1. NbW₃S₇Se in P3m1, trigonal, uniaxial strain ∥ [112̄0]: +1.6%: LDA density of states within about 0.4 eV of the Fermi energy 0.204 states/eV per atom